DFT results

Crystal  System  Functional  Remark  Mean ICOHP of the intact Ge–Ge back bonds before modification, for surface Ge bonded to 1 H of the added atoms [eV]  ⟨ICOHP⟩ of intact Ge–Ge backbonds, after modification, surface Ge with 1 added H [eV]
Ge(111), each top Ge atom capped by one H, after adsorption of 4.8 H nm⁻²  1.25 nm² cell  r2SCAN+rVV10  a rebuilt layer, which a real surface needn't reach; from a provisional projection  -5.27  -5.34